Within DFT-LDA, AgSnF6 [P-1, no. 2] (ε_biax = +3% in the (001) plane) (remark: doubtful) is found to have a total energy per atom referenced to zero strain of 3.061 meV atom⁻¹ and a mean in-plane stress (negative in compression) of 1.133 GPa. Within EAM (force field), TaCo2Al [Fm-3m, no. 225] (ε_biax = -2.25% in the (001) plane) is found to have a total energy per atom referenced to zero strain of -3.332 meV atom⁻¹ and a mean in-plane stress (negative in compression) of 2.025 GPa. Within PET-MAD-S 1.6 (machine-learned potential), Ca4AsSeSCl [I-4m2, no. 119] ([100] axis strained uniaxially by +0.5%) is found to have a total energy per atom referenced to zero strain of 0.225 meV atom⁻¹ and a uniaxial normal stress (compression negative) of 0.540 GPa. Within MACE-MPA-0 (machine-learned potential), Pt2Au3 [R-3m, no. 166] (ε_biax = +1% in the (0001) plane) is found to have a total energy per atom referenced to zero strain of 2.341 meV atom⁻¹ and a mean in-plane stress (negative in compression) of 2.134 GPa. Within DFT-LDA, TiSi2-type RuAl2 ([010] axis strained uniaxially by -1.5%) is found to have a total energy per atom referenced to zero strain of 3.141 meV atom⁻¹ and a uniaxial normal stress (compression negative) of -5.100 GPa. Within PET-MAD-S 1.6 (machine-learned potential), Rb2LiAlF6 [P-3m1] (-3% biaxial strain in the (11-20) plane, other dimensions held) is found to have a total energy per atom referenced to zero strain of 7.803 meV atom⁻¹ and a mean in-plane stress (negative in compression) of -3.105 GPa. InAl2NP2 [I-4m2, no. 119] ([001] axis strained uniaxially by -4.5%) was studied in MACE-MPA-0 (machine-learned potential), where its total energy per atom referenced to zero strain equals 7.795 meV atom⁻¹ and its uniaxial normal stress (compression negative) equals -3.052 GPa. Within MACE-MPA-0 (machine-learned potential), B20 CoSi ([111] axis strained uniaxially by +1.5%) is found to have a total energy per atom referenced to zero strain of 2.528 meV atom⁻¹ and a uniaxial normal stress (compression negative) of 4.967 GPa.